Calculated properties

Cu2HgSiSe2Te2 (C2) by HISS+SOC => calculated smallest direct gap 1.167 eV, hole mass (harmonic mean over directions) 0.211 m_e
trigonal Hf3TiSe5Te3 (No. 156) by HISS+SOC => density of states within about 0.4 eV of the Fermi level 0.175 states/eV per atom
tetragonal MgHgSe2 (No. 123) by DFT-r2SCAN => density 7.113 g/cm³, mean distance to the nearest neighbour 2.807 Å, mean distance from Mg to its 6 nearest neighbours 2.817 Å, mean distance from Hg to its 6 nearest neighbours 2.817 Å
cubic Y4O (No. 221) by DFT-r2SCAN => calculated band gap 0.0 eV